DFT results

a-SiO2 surface at a coverage of 4.1 OH/nm², loss peak (mostly the O-H stretch of OH bonded to Si; the higher in wavenumber of 2 such) in the infrared difference spectrum (after less before, reacting groups only, field normal to the surface, 20 cm-1 line width) of the step O-H* + SiCl4 → O-SiCl3* + HCl, 1.5 nm² cell
functional: r2SCAN+rVV10
remark: not checked against measurements; one small patch, and a learned potential made the glass; the product may have lower forms
infrared intensity lost (per cell, as that of one line of the same height): 60 km/mol